r2SCAN gives V2Re2Mo3 in C2/m a mean distance between the rhenium site and the 8 closest atoms of 2.676 Å.